Computed values

Q: What does PBEsol give for orthorhombic Ba$_4$SeTe$_3$ (space group Pmmm) (at 1.5 GPa)?
A: The static permittivity is 13.

Q: What does r2SCAN+D3(BJ)-ATM give for rhombohedral In$_5$Ga$_2$P$_5$As$_2$ (space group R3m)?
A: The hole mass (harmonic mean over directions) is 0.191 m_e.

Q: What does HSE06+D3(BJ) give for TeSe2 (space group R-3m) (+1% biaxial strain in the (0001) plane)?
A: The computed band gap is 0.3 eV.

Experiment gives ZnGeP2 (phase not stated) a smallest direct gap of 2.46 eV (120 K, thermoreflectance).
Q: What does r2SCAN give for orthorhombic zinc germanium phosphide (space group Pna2$_1$)?
A: The computed smallest direct gap is 1.496 eV.

Q: What does PBEsol+SOC give for rhombohedral Sc$_2$RuCo$_3$ (space group R$\bar{3}$m)?
A: The computed band gap is 0.0 eV.

Q: What does r2SCAN give for Sc6Sb2PS3 (space group C2/m) (on the lattice of Sc6As2PS3) (remark: without LO-TO splitting)?
A: The top optical phonon is 353 cm⁻¹.

Task: estimate the PET-OMat-S (machine-learned potential) result for tetragonal Sn$_2$SeS (space group I4$_1$/amd).
Answer: volume 26 Å³ per atom

Q: What does PBEsol give for rhombohedral CdMg$_2$Zn$_2$Se$_5$ (space group R3m) (remark: without LO-TO splitting)?
A: The top optical phonon is 324 cm⁻¹.

Q: What does PBEsol+DMFT give for triclinic PdPtSn$_2$S$_8$ (space group P$\bar{1}$)?
A: The computed band gap is 0.7 eV.

Task: estimate the r2SCAN result for tetragonal Ta$_5$MoSi$_2$ (space group P$\bar{4}$m2) (remark: doubtful).
Answer: resistivity at 300 K 145 μΩ cm

Task: estimate the PBEsol+U result for orthorhombic Hg$_3$ZnSTe$_3$ (space group Amm2).
Answer: volume 30 Å³ per atom

Q: What does PBEsol give for tetragonal AgIr$_7$ (space group P4/mmm) (remark: without LO-TO splitting)?
A: The top optical phonon is 209 cm⁻¹.

Q: What does sX-LDA give for monoclinic thallium hexafluoroantimonate (space group C2/m) (under biaxial strain of -0.5% in the (001) plane)?
A: The computed band gap is 4.8 eV.

Task: estimate the MACE-MPA-0 (machine-learned potential) result for monoclinic Sc$_4$GeSe$_2$Te (space group P2/m).
Answer: volume 22 Å³ per atom

Q: What does TPSS give for orthorhombic CaAl$_2$Se$_4$ (space group Cccm) (remark: doubtful: it includes the strain energy of another functional's geometry)?
A: The energy of formation is -1.3 eV per atom.

Task: estimate the MACE-MPA-0 (machine-learned potential) result for tetragonal ScZrTi$_2$Sb$_2$ (space group I4mm).
Answer: energy of formation -0.7 eV per atom

Q: What does HSE12s+SOC give for trigonal LaZrCo$_2$Si$_2$ (space group P$\bar{3}$m1) (under biaxial strain of -1% in the (0001) plane)?
A: The computed band gap is 0.0 eV.

Experiment gives Fe3Al (Fm-3m) an ordered moment of 1.46 μB (D03, for Fe, Fe1 site).
Task: estimate the SCAN result for cubic triiron aluminide (space group Fm$\bar{3}$m).
Answer: density of states within about 0.2 eV of the Fermi level 0.989 states/eV per atom, mean Fermi velocity 2.870 10⁵ m/s, spin polarisation near the Fermi level -64.76 % and largest spin moment on one atom 2.570 μB

Q: What does MS-B86bl give for Ag5Sn (space group C2) (remark: doubtful: it includes the strain energy of another functional's geometry)?
A: The energy of formation is 0.0 eV per atom.

Task: estimate the v2-sregTM result for tetragonal Zn$_5$Cu$_4$ (space group I4/mmm).
Answer: density of states within about 0.2 eV of the Fermi level 0.213 states/eV per atom

Task: estimate the PBEsol result for AgPSe (space group Pnma).
Answer: volume 22 Å³ per atom

Task: estimate the PBEsol result for CsLiS (space group R-3m) (remark: doubtful).
Answer: hole mass (harmonic mean over directions) 2.138 m_e

Q: What does HISS give for tetragonal Hf$_3$Nb$_5$Ru$_4$ (space group I4/mmm)?
A: The computed band gap is 0.0 eV.

Q: What does PBEsol give for tetragonal Li$_2$AlBS$_4$ (space group I$\bar{4}$)?
A: The volume is 17 Å³ per atom.